strontium ruthenium tin oxide Sr₂RuSnO₆ [P4/mmm] by DFT (LDA) → magnetic moment 0.02 μB per atom
Ru-Ag-Cu compound RuAg₂Cu₃ [P3m1], +2.4% biaxial strain in the (0001) plane by DFT (PBEsol) (remark: doubtful) → magnetic moment 0.11 μB per atom
Co-Al-Sn compound Co₂AlSn [I4/mmm] by DFT (r2SCAN) → magnetic moment 0.35 μB per atom
Nb-Fe-Ir compound NbFe₆Ir [P4/mmm] by WC → magnetic moment 1.66 μB per atom
Ru-Co-Cu-Ni compound Ru₆Co₆CuNi₃ [Fmm2] by DFT (LDA) → magnetic moment 0.60 μB per atom
KMnCl3 [Pm-3m], -1% biaxial strain in the (111) plane by SCAN+rVV10 → magnetic moment 0.00 μB per atom
cesium iron oxide Cs₃FeO₄ [I4/mmm] by PBEsol+SOC → magnetic moment 0.62 μB per atom
L12 FePd₃ [Pm3̄m], -2.4% uniaxial strain along [110], other dimensions held by hybrid DFT (HSE06) → magnetic moment 1.14 μB per atom; vs expt.: unstrained FePd3 (Cu3Au type, Pm-3m): saturation moment per atom = 1 μB (approximate value)
U₂NBiTe₂ [P4̄m2] by rVV10 → magnetic moment 0.85 μB per atom
β-oxygen by Hartree-Fock → magnetic moment 1.00 μB per atom
layered lithium chromite, spins alternating (10-11) planes by DFT (PBEsol) → magnetic moment 0.00 μB per atom
MnSnCl6 [P312] by WC (remark: not the ground state) → magnetic moment 0.62 μB per atom
Fe7Ni2 [P-3m1], +3.6% biaxial strain in the (0001) plane, other dimensions held by BEEF-vdW → magnetic moment 2.21 μB per atom
CrTi₂HfC₂N₂ [Cm], Cm order with 54% unlike pairs by DFT (PBEsol) → magnetic moment 0.21 μB per atom
LiMnSb [P4/nmm] by WC (remark: not the ground state) → magnetic moment 1.34 μB per atom
strontium iron tantalum oxide Sr₂FeTaO₆ [P4/mmm] by DFT (PBEsol) → magnetic moment 0.36 μB per atom
scandium manganese germanide ScMnGe [Pnma] by HISS (remark: not the ground state) → magnetic moment 1.32 μB per atom
LiOsF6 [R-3] by LC-ωPBE → magnetic moment 0.38 μB per atom
Fe4Co2PtNi3 [Amm2], at 12 GPa by DFT (r2SCAN) → magnetic moment 1.72 μB per atom
LiFeI4 [P2/m], spins alternating (010) planes by MS1 → magnetic moment 0.00 μB per atom
titanium vanadium oxide TiVO₄ [I4̄m2], -1.5% biaxial strain in the (001) plane by DFT (PBEsol) → magnetic moment 0.16 μB per atom
MoTlOF2 [P4/mmm] by MS0 (remark: doubtful) → magnetic moment 0.20 μB per atom
MnCu2SO6 [R3] by DFT (PBEsol) (remark: doubtful) → magnetic moment 0.30 μB per atom
cobalt iridium silicide CoIr₅Si₃ [I4̄m2] by rev-vdW-DF2 (remark: doubtful) → magnetic moment 0.00 μB per atom
Pt-Co-Pd-Ni compound PtCo₂PdNi₄ [Pmmm] by OFR2 → magnetic moment 0.90 μB per atom
dipotassium manganese tetrafluoride [Fmmm], on the lattice of Rb2MnF4 by DFT (LDA) → magnetic moment 0.00 μB per atom
rubidium manganese bromide Rb₂MnBr₄ [Fmmm], +2% uniaxial strain along [001], other dimensions held by DFT (r2SCAN) → magnetic moment 0.00 μB per atom
neptunium rhodium germanide NpRh₂Ge₂ [I4/mmm], +3% uniaxial strain along [001] by PBEsol+SOC → magnetic moment 0.72 μB per atom
Pt5NiZn4 [P4/mmm] by vdW-DF-cx → magnetic moment 0.08 μB per atom
zirconium manganese oxide ZrMnO₄ [P2₁/c], on the lattice of TiMnO4 by DFT (r2SCAN) → magnetic moment 0.00 μB per atom
calcium manganese iodide Ca₂MnI₆ [P3̄1m] by hybrid DFT (HSE06) → magnetic moment 0.56 μB per atom
C10H24N2NiO6 [C2], at 4 GPa by optB86b-vdW+U → magnetic moment 0.05 μB per atom